Computed values

formula  space group  case  theory  remark  V_rel (q = +1, EF = VBM) [Å3]  ΔV_rel (q = +1, EF = EC) [Å3]
HfO2  Pca21  Ti on Hf's site next to a vacancy of O, in its lowest form at each charge  DFT-r2SCAN  not checked against measurements  -3.5  -1.7